Mg(CN)2 (space group No. 215) by r2SCAN meta-GGA → calculated band-gap energy 6.90 eV